Within HSE12s, CuAg$_{3}$Co$_{2}$ (space group P3m1, No. 156) is found to have a net magnetic moment of 0.64 μB/atom. A (110)-cut slab of AlGd (about 8 Å thick, with magnesium in place of the outermost aluminum) was studied in DFT (r2SCAN), where its net magnetic moment equals 4.05 μB/atom. ReAgKBrCl$_{5}$ (space group P1, No. 1) was studied in TM, where its net magnetic moment equals 0.33 μB/atom. Within DFT-PBEsol, a (10-10) film of Ti2NiAl3 (about 9 Å thick (on the ordered crystal's own axes), with Cu for the outermost Al) is found to have a net magnetic moment of 0.17 μB/atom. Within DFT (r2SCAN), NiBa$_{2}$F$_{6}$ (space group P$\bar{3}$m1, No. 164) is found to have a net magnetic moment of 0.22 μB/atom. Within PBEsol+SOC, a (110) slab of CoPd$_{2}$K$_{2}$S$_{4}$ (space group Fmmm, No. 69) (5.3 Å thick) is found to have a net magnetic moment of 0.26 μB/atom. Within DFT-PBEsol, a (100) slab of MnSc$_{2}$Ge$_{2}$ (space group P4/mbm, No. 127) (6.5 Å thick) (remark: not the ground state) is found to have a net magnetic moment of 0.67 μB/atom. Within MS0, the (11-20) surface of Co2AgAl4 (space group R-3m) (4.2 Å film) is found to have a net magnetic moment of 0.42 μB/atom.